Simulation summary

According to r2SCAN, Cu2GeTe3 in Cm has a density of states within about 0.4 eV of the Fermi level of 0.193 states/eV per atom.
At the r2SCAN level, Sc2Cu2Al2InSn in Cmmm shows a density of states within about 0.4 eV of the Fermi level of 0.421 states/eV per atom and an energy of mixing from ScCuAlSn and ScCuAlIn in the Pmmm structure of -4.902 meV/atom.
According to PBEsol, the neutral gold vacancy (site 2 of 2) in Sr2Au3Bi in Fmmm (simulation box of 36 atoms) has a density of states within about 0.4 eV of the Fermi level of 0.313 states/eV per atom.
According to PBEsol, a neutral scandium antisite on the ruthenium site (site 2 of 3) in Sc6Ru5Ge in Immm (simulation box of 24 atoms) has a density of states within about 0.4 eV of the Fermi level of 0.490 states/eV per atom.
At the MS1 level, a neutral Sr vacancy (site 1 of 2) in Sr3TaGa2O9 in P-3m1 (30-atom cell) shows a density of states within about 0.4 eV of the Fermi level of 0.604 states/eV per atom.
At the HSE06 level, the neutral gallium vacancy in Y5Ga2Sn in Fmmm (simulation box of 32 atoms) shows a density of states within about 0.4 eV of the Fermi level of 0.734 states/eV per atom.
According to HSE06, sodium replacing zirconium in ordered Zr0.5Ti0.5Te2 in P2/m (1 in every 4 substituted) has a density of states within about 0.4 eV of the Fermi level of 0.311 states/eV per atom.
According to HSE06, boron replacing carbon in Hf4C2SbTe in P-6m2 (1 in every 8 substituted) has a density of states within about 0.4 eV of the Fermi level of 0.280 states/eV per atom.
At the BEEF-vdW level, a neutral hydrogen interstitial defect in SrAg5Al7 in Cm (simulation box of 26 atoms) shows a density of states within about 0.4 eV of the Fermi level of 0.254 states/eV per atom.
At the HISS level, IrGe4 in P3_121 shows a density of states within about 0.4 eV of the Fermi level of 0.162 states/eV per atom.
According to r2SCAN, a neutral ruthenium antisite on the scandium site (next to 4 Ir and 4 Ru) in Sc3Ru2Ir in P4/mmm (simulation box of 24 atoms) has a density of states within about 0.4 eV of the Fermi level of 0.581 states/eV per atom.
At the r2SCAN+SOC level, a neutral palladium antisite on the arsenic site (4-fold site) in Sr2Pd4PAs3 in P-4m2 (simulation box of 40 atoms) shows a density of states within about 0.4 eV of the Fermi level of 0.508 states/eV per atom.
At the r2SCAN level, Sc6Pd2GaSn3 in I4mm shows a density of states within about 0.4 eV of the Fermi level of 0.716 states/eV per atom and an energy of mixing from Sc3PdGa2 and Sc3PdSn2 in the P4/mmm structure of 11.35 meV/atom.
According to BEEF-vdW, aluminum replacing vanadium in V2GaC MAX phase (1 in every 16 substituted) has a density of states within about 0.4 eV of the Fermi level of 0.583 states/eV per atom.
According to PBEsol, aluminum replacing indium in Cu3In in C2/m (1 in every 8 substituted) has a density of states within about 0.4 eV of the Fermi level of 0.284 states/eV per atom.
According to HSEsol, GaAlNAs in P2221 has a density of states within about 0.4 eV of the Fermi level of 0.117 states/eV per atom.